First-principles data

1. BaN₃Br (P2₁/m): DFT (r2SCAN) formation energy per atom -1.02 eV/atom